4H-SiC, v_Si-Fᵢ complex, 4H polytype, charge -1, Cs symmetry, atom: the defect's F, with 1 C as neighbours by RPBE at r2SCAN's lattice (remark: the ground state's spin is unsure) => Einstein frequency along the stiffest axis (all other atoms fixed) 596 1/cm